crystal	system	functional	remark	result
amorphous InGaZnO_x (In/Ga/Zn molar ratio 2/1/2)	O atom (bonded to 2 Ga and 1 Zn; 3.81 Å from the defect) at an O vacancy holding one H (charge +1; as H on metal; the missing O was bonded to 2 In and 1 Zn; nearest metals In at 2.1 Å, Zn at 2.5 Å, Zn at 2.6 Å, In at 2.7 Å and Zn at 3.2 Å)	r2SCAN	such values missed their lab check; a learned potential made the glass; the sign means little, as η is near 1	oxygen-17 quadrupolar coupling C_Q 4.98 MHz; η_Q 0.92
OH/H-terminated Si(100)-(2×1) (one of each per dimer, all OH on the same side of the dimer row)	C atom (in C2H6Ga; bonded to 3 H and Ga; one of 2 alike) of the adsorbed product of the step O-H* + GaMe3 → O-GaMe2* + CH4, adsorbate coverage of 0.85 per nm²	HSE06 ΔSCF on r2SCAN+rVV10 geometries	not checked against measurements; the surface is metastable, as it has a lower form; the product may have lower forms	C 1s CLS (ref.: C bonded to 3 H and Ga in GaMe3 gas) -1.23 eV
hydroxylated monoclinic ZrO2(-111), with 4.5 bridging OH per nm²	surface Zr atom (bonded to 6 O; 1.9 Å below the adsorbate-free surface's top heavy atom) beside reacted Ta(NMe2)5 (turned into C10H31N5Ta (with H from the slab, on O)), coverage 0.75 per nm²	HSE06 ΔSCF on r2SCAN+rVV10 geometries	its lab check passed, but had no case like this; other products may be lower; less sure for a transition metal in a compound	Zr 3d5/2 CLS relative to the substrate component 0.04 eV
bare Rh(111) surface	band of the C-H stretch of CH3 bonded to two Rh (the lower in wavenumber of 2 such; one mode per cell) at the reacting site after the step OMe* → O* + CH3* (earlier: OMe is adsorbed alone), cell area 1.0 nm²	PBEsol	not checked against measurements; the product may have lower forms	infrared band strength per cell for out-of-plane polarisation 0.9 km/mol
amorphous gallium-zinc oxide (5:1 Ga:Zn)	Ga atom (neighbours O at 1.87, 1.92 and 1.93 Å; H at 1.56 Å; nearest metal Ga at 3.04 Å; 1.56 Å from the defect) at an O vacancy with one H 2.9 Å away (charge -1; as H on metal; the missing O was bonded to 3 Ga; the metals nearest to the vacant site are Ga at 1.6 Å, Ga at 1.6 Å, Ga at 2.1 Å, Ga at 3.4 Å and Ga at 3.4 Å)	HSE06 on r2SCAN geometries	such values missed their lab check; a learned potential made the glass; metals trap two of the electrons	quadrupole interaction constant C_Q of the ⁷¹Ga nucleus -29.1 MHz; η_Q 0.57
hydroxyl-terminated alpha-Al2O3(1-102) with 4.1 terminal and 4.1 bridging OH groups per square nanometer	C atom (in C2H5S; bonded to 2 H, C and S) of reacted EtSH (split into C2H5S (on Al) and H (on O)), adsorbate coverage of 0.82 per nm²	r2SCAN ΔSCF on r2SCAN+rVV10 geometries	not checked against measurements; other products may be lower	core-level C 1s binding-energy shift relative to C bonded to 2 H, C and S in gaseous EtSH -1.54 eV; initial-state part of the C 1s shift (relative to C bonded to 2 H, C and S in gaseous EtSH) -0.34 eV; final-state (screening) part of the C 1s shift (relative to C bonded to 2 H, C and S in gaseous EtSH) -1.20 eV
GaAs (F-43m) with Ca on 6.25% of the Ga sites (1.4×10²¹ cm⁻³)	periodic array of neutral dopants, at the undoped r2SCAN lattice, no spin-orbit coupling	r2SCAN	not checked against measurements	change in energy with doping of the lowest level arising from valence band edge splitting -0.700 eV; spectral weight of the lowest sublevel of the split valence band edge 8 %; ΔE on doping of the 2nd-lowest split VBM level 0.080 eV; weight of the second-lowest split VBM level in the spectral function 88 %
the aqueous cleavage of the In-N bond of InF2(H2O)-NHIn(OH)2(H2O) (a cluster model of InN) by HF with H3O⁺	3 further explicit waters, etchant at 1 mol/L, its parts already together, a path on which the metal first binds the new group	ωB97M-V/SMD//B3LYP-D4	this method missed its lab check; includes the metal's uptake of water; the metal may hold too few waters; forms with a further bridge, which can be much lower, were left out	E_elec(RC) rel. to isolated reactants -211.3 kJ mol⁻¹; E_el(TS1, In-F formation) − E_el(separated reactants) -193.5 kJ mol⁻¹; ΔE_elec (separated reactants → INT, bond intact, new metal-bound group other than H2O) -230.0 kJ mol⁻¹; TS2 electronic energy referenced to the free reactants (In-N bond-breaking step involving 2 H transfers) -150.0 kJ mol⁻¹; ΔE_el(separated reactants → product complex) -230.0 kJ mol⁻¹